Computed values

Q: What does r2SCAN give for the (10-10) surface of MgPb3S4 (R-3m) (5.8 Å film)?
A: The mean distance to the nearest neighbour is 2.585 Å, the distance between the film's outermost nuclei is 6.768 Å and the shortest distance between two atoms is 2.342 Å.

Task: estimate the PBEsol result for a (101) thin film of Pt3Ga (about 9 Å thick, with cobalt in place of the outermost platinum).
Answer: mean distance to the nearest neighbour 2.511 Å, height between the outermost atoms 6.738 Å and distance from a replaced site to the nearest atom of the rest of the film 2.525 Å

Task: estimate the r2SCAN result for the (110) surface of alpha-ZrSi (Pnma) (6.6 Å film).
Answer: mean distance to the nearest neighbour 2.550 Å, distance between the film's outermost nuclei 6.393 Å and shortest distance between two atoms 2.364 Å

Task: estimate the r2SCAN result for a (110) slab of NiAl4 (I4/mmm) (5.9 Å thin film).
Answer: mean distance to the nearest neighbour 2.593 Å, distance between the film's outermost nuclei 4.091 Å and shortest distance between two atoms 2.382 Å